formula & case & functional & remark & initial-state Ga 1s binding-energy shift (relative to its element's mean in the defect-free film) [eV] & initial-state Ga 1s binding-energy shift (relative to the same atom without the defect) [eV] \\
\hline
non-crystalline InGaZnO₄ formed by cooling at 270 kelvin per picosecond & Ga atom (bonded to 4 O; 2.38 Å from the defect) at interstitial H (charge +1; as a hydroxyl; nearest metals Ga at 2.4 Å, Zn at 2.4 Å, Zn at 2.6 Å, Zn at 2.9 Å and Zn at 3.2 Å) & r2SCAN & not checked against measurements; a learned potential made the glass; without the cell's charged background, about 0.2 eV higher per unit of positive charge; with the core hole its sign may differ & 0.15 & 0.40 \\